* Ge(100)-(2×1) with one OH and one H per dimer, all OH on the same side of the dimer row, reaction O-H* + Hf(NMe2)4 → O-Hf(NMe2)3* + HNMe2 (first ligand exchange), A = 1.28 nm² per surface cell: r2SCAN+rVV10 zero-point energy correction to the adsorption energy before reaction 0.00 eV, ZPE(separated products) − ZPE(separated reactants) 0.03 eV
* gas-phase dissociative ionization e⁻ + MoO2Cl2(OMe2) → MoOCl2(OMe2)⁺ + O + 2 e⁻: ωB97M-V//ωB97X-D3(BJ) (remark: not checked against measurements) minimum energy thermochemically required for the reaction at 0 K 12.89 eV
* RhSb (space group Pnma), r2SCAN structure, axes b < a < c: r2SCAN + SOC Sharvin conductance per unit area through the (001) plane 0.343 ×10¹⁵ S/m², Sharvin conductance per unit area through the (100) plane 0.318 ×10¹⁵ S/m², Sharvin conductance per unit area through the (010) plane 0.346 ×10¹⁵ S/m², Sharvin conductance per unit area through the (110) plane 0.349 ×10¹⁵ S/m², Sharvin conductance per unit area through the (101) plane 0.350 ×10¹⁵ S/m², Sharvin conductance per unit area through the (011) plane 0.356 ×10¹⁵ S/m²
* disordered RuO2/Ru(0001) with 3.8 OH nm⁻², a stand-in for ruthenium's native oxide, reaction [C4H12NSi]* + Ru(tmm)(CO)3 → [C4H12NSi]Ru(tmm)(CO)2* + CO (Ru(tmm)(CO)3 = tricarbonyl(trimethylenemethane)ruthenium) at a full inhibitor layer of bis(dimethylamino)dimethylsilane (bound by SiMe2(NMe2)2 + H* → SiC4H12N* + C2H7N; 1.9 per nm²), less one molecule per cell,, A = 1.57 nm² per cell: optB88-vdW//r2SCAN+rVV10 (remark: not checked against measurements; an unconfirmed saddle; its electronic state is in doubt; one patch of a glass that a learned potential made) E_TS − E(separated reactants) 1.01 eV, reaction barrier from the adsorbed state 2.01 eV
* p(2×1)-O/Mo(110) (0.5 ML, threefold hollow), N atom (bonded to 2 C and Zr, and to Mo of the surface; one of 3 alike) of intact adsorbed ZrCp(NMe2)3, adsorption density 0.89 nm⁻²: r2SCAN ΔSCF on r2SCAN+rVV10 geometries (remark: not checked against measurements; at best metastable, as a reacted form is lower) ΔE_B(N 1s) relative to N bound to 2 C and Zr in CpZr(NMe2)3 vapor, vacuum-referenced by adding the adsorbate-free surface's work function 0.11 eV, initial-state part of the N 1s shift (relative to N bonded to 2 C and Zr in gaseous ZrCp(NMe2)3, after adding the adsorbate-free surface's work function) 2.38 eV, final-state (screening) part of the N 1s shift (relative to N bonded to 2 C and Zr in gaseous ZrCp(NMe2)3, after adding the adsorbate-free surface's work function) -2.27 eV
* V_O defect in the interface region of GeO2 on Ge(001), 0.6 Å into the amorphous GeO2 from interface 1, total charge 0, reaction: Ge-Ge + H2O → Ge-OH + H-Ge: r2SCAN meta-GGA (remark: one path at one site in one model; an end point may not be fully relaxed; may include a change elsewhere in the stack; not checked against measurements) transition-state energy, E_TS, with the bare neutral site and H2O in the gas phase as the energy zero 0.47 eV, ΔE_FS vs. neutral site + H2O(g) -0.54 eV
* reaction Rh(C2H4)(Cp)* → Rh(Cp)* + C2H4* on Rh(111): harmonic transition-state theory on r2SCAN+rVV10//rev-vdW-DF2 (remark: the same calculation in rev-vdW-DF2 missed its lab check on barriers; the slab's lower magnetic state isn't used) log₁₀ of the forward rate constant k_f (s⁻¹) at 200 °C 8.7, log₁₀ of the forward rate constant k_f (s⁻¹) at 300 °C 9.4, log₁₀ of the forward rate constant k_f (s⁻¹) at 400 °C 9.8, base-10 logarithm of the per-site reverse rate constant in s⁻¹ at 300 °C and unit coverages 8.1
* Ir(111) with adsorbed CCHCH2CHCCCH2CO: optB88-vdW//rev-vdW-DF2 (remark: the same calculation in rev-vdW-DF2 missed its lab check) formation energy referenced to gas-phase CH4, H2O and H2 7.29 eV
* interstitial O in amorphous In-Ga-Zn oxide (In:Ga:Zn = 3:1:1), at a site where it rests at charge 0 as a peroxide ion, with O bonded to Ga at 1.95 Å, Zn at 2.14 Å, In at 2.30 Å, and O bonded to Zn at 2.09 Å, In at 2.26 Å, In at 2.43 Å: HISS (remark: a learned potential made the glass; not checked against measurements, and a related check on crystals missed; one site in one model; includes a lasting rearrangement of the glass) transition level (2-/0) below E_c 1.28 eV, transition level (2-/0) above E_v 1.84 eV
* amorphous silicon oxycarbide with 9% C and no H (modelled as Si42C10O64), reaction Si-O + HCl → Si-Cl + H-O of one molecule with one Si-O bond, at one 1.65 Å bond picked for a low transition state, with the attacked Si bonded to 3 O and 1 C, and the leaving O to 2 Si at an angle of 92° to the bond, in the product: r2SCAN+rVV10 (remark: the glass is a bond-switching model) net charge on the attacked Si by Bader partitioning 3.04 e, net Bader charge on the departing O -1.45 e, partial charge (Bader) on the molecule's Cl -0.73 e, net atomic charge of the transferred H from Bader analysis 0.65 e
* glassy InGaZnO4, reaction In-O + H2O → In-OH + H-O of one molecule with one In-O bond, at one 2.27 Å bond picked as typical, with the attacked In bonded to 6 O, and the leaving O to 2 Ga, 1 Zn and 1 In at angles of 95°, 96° and 96° to the bond, in the product: r2SCAN+rVV10 (remark: a learned potential made the glass; other bonds change too; the attacked bond doesn't fully break) In(attacked)–O(leaving) distance 2.46 Å, d(In–O) between the attacked atom and the O from the molecule 2.49 Å, interatomic distance between the reacting molecule's O and the migrating H 4.18 Å, d(O_leaving–H_transferred) 1.03 Å
* Co(0001) with adsorbed SiH(CH3)3: detailed balance with unit sticking on r2SCAN+rVV10//rev-vdW-DF2 (remark: the same calculation in rev-vdW-DF2 missed its lab check on binding energies; some starts fell apart, so it may be short-lived) log10 of the rate constant for desorption in s⁻¹ at 200 °C 10.5, log10 of the rate constant for desorption in s⁻¹ at 300 °C 11.2, log10 of the rate constant for desorption in s⁻¹ at 400 °C 11.7
* host O atom near the interface of a-Al2O3 on a-InGaZn4O7, 2.2 Å into the amorphous InGaZn4O7 from interface 1, total charge +1, reaction: O-H → H on another O, sought towards the channel's middle: HISS + transition-state theory with a kT/h prefactor (remark: one path at one site in one model; not checked against measurements) common logarithm of the zero-point-corrected back-reaction rate in s⁻¹ at 125 °C 0.6, common logarithm of the zero-point-corrected back-reaction rate in s⁻¹ at 400 °C 5.8
* amorphous In-Ga oxide (In:Ga = 1:1), O atom (bonded to 2 In and 1 Ga; 2.90 Å from the defect) at an O vacancy holding two H (charge +2; as one H on metal and a hydroxyl; the missing O was bonded to 2 In and 1 Ga; nearest metals Ga at 1.9 Å, In at 2.3 Å, In at 2.3 Å, Ga at 3.6 Å and In at 3.7 Å): r2SCAN meta-GGA (remark: not checked against measurements; a learned potential made the glass; without the cell's charged background, about 0.2 eV higher per unit of positive charge; with the core hole its sign may differ) initial-state O 1s core-level binding energy shift relative to the O average in the defect-free film 0.14 eV, ΔE_B(O 1s, initial state) with respect to the same site in the defect-free cell 0.30 eV
* thermal ALD recipe for IrSi (pulse order: IrCl(CO)3, Si2Cl6, H2) on IrSi(011) with Si surface termination (b < a < c cell), doses: 10 Pa for 2 s then 100 Pa for 10 s then 100 Pa for 10 s, with 5 s purges: a mean-field microkinetic model on rev-vdW-DF2 (worse than guessing on published processes) (remark: this model missed its lab check; growth from the precursor alone may be false; the model has no sink for the precursor's carbon, so any that stays limits growth; some by-products' volatility is assumed; saturation is unsure, as dense layers rebuild the surface; unlimited, CVD-like growth from an endless supply of gas, off the film's composition) net growth per cycle (GPC) of Ir at 400 °C 16 atoms/nm², net growth per cycle (GPC) of Si at 400 °C 0.64 atoms/nm²
* NiSi (space group Pnma), MnP-type structure, axes b < a < c, in tension along [010], other stresses relaxed: r2SCAN meta-GGA strain energy at 1% tensile strain 0.4 meV atom⁻¹, strain energy at 2.5% tensile strain 2.5 meV atom⁻¹, strain energy at 5% tensile strain 10.4 meV atom⁻¹, strain energy at 7.5% tensile strain 24.4 meV atom⁻¹, strain energy at 8.8% tensile strain 33.8 meV atom⁻¹, strain energy at 10% tensile strain 44.0 meV atom⁻¹